Calculated properties

- MgScAuCu (F-43m): LDA (VWN) calculated energy band gap 0.0 eV